With HSE06@PBE, we obtain for the (11-20) face of K$_{4}$PtPd (space group R-3m, no. 166) (film 5.4 angstroms in thickness) an ionization energy of 2.9 eV.
Calculations on Cd incorporated on the Ga sublattice in a sheet of InGaS$_{2}$ (sublattice concentration 1/9) with HSE06@PBE (remark: doubtful) yield an ionization energy of 6.6 eV.
Calculations on the (110) surface of HfTiNi2Sn2 (space group Pmn21) (3.8 Å film) with WC yield an ionization energy of 4.2 eV.
Calculations on the (001) face of lutetium niobate (LuNbO$_{4}$) (space group P2$_{1}$, no. 4) (film 16.0 angstroms in thickness) with PBE yield an ionization energy of 3.8 eV.
Calculations on the (11-20) surface of LiCuClBr (space group P3m1) (7.8 Å film) with PBEsol yield an ionization energy of 5.3 eV.
Calculations on the (111) face of antifluorite lithium sulphide (space group Fm-3m, no. 225) (film 9.9 angstroms in thickness) with HSE03 yield an ionization energy of 5.3 eV.
Calculations on a sheet of GeBiGaSe4 with HSE06 yield an ionization energy of 5.7 eV.
Calculations on the (100) face of TeSe (space group C2, no. 5) (film 16.7 angstroms in thickness) with MS2 yield an ionization energy of 5.2 eV.